First-principles data

[r2SCAN+rVV10] Pb₃Bi₂Se₆ (R-3m): calculated energy gap of a single layer in vacuum = 0.86 eV